Computed values

Crystal, Space group, Case, Functional, Calculated VBM–CBM gap [eV], lab value
YAgTe2, P-421m, -, DFT-r2SCAN, 1.12, -
InLiTe2, "I4/mcm, No. 140", -, GW (G0W0@PBE), 1.06, "InLiTe2 (tetragonal, I-42d): band gap = 1.5 eV (direct)"
C2PbSi, "P-6m2, No. 187", -, rev-vdW-DF2, 0.00, -
BiSbSeTe2, R3m, -, DFT-HSE06, 0.25, -
open-framework Si (Si24), Cmcm, -2.25% biaxial strain in the (001) plane, DFT-r2SCAN, 0.59, "unstrained Si (Si24, orthorhombic, Cmcm): band gap = 1.3 eV (direct, approximate value)"
Si11Sn, "Cm, No. 8", -2.25% axial strain along [001] at fixed cross-section, PBE0@PBE, 1.52, -
AuNi2Sn, "P4/mmm, No. 123", "(001) biaxial strain, ε = +1.2%", DFT-r2SCAN, 0.00, -
BaF4Sn, "P4/nmm, No. 129", uniaxially strained by +2% along [110], HSE06@PBE, 4.30, -
CGeSi2, "Cm, No. 8", "(010) biaxial strain, ε = -1%", DFT-PBE, 0.00, -
SeSn2Te, "P4/mmm, No. 123", at the lattice parameters of Pb2SeTe, PW91, 0.00, -
MoTe4W, "P-6m2, No. 187", -, DFT (LDA), 0.74, -
Al2AsP, "R3m, No. 160", -, GW (G0W0@PBE), 2.05, -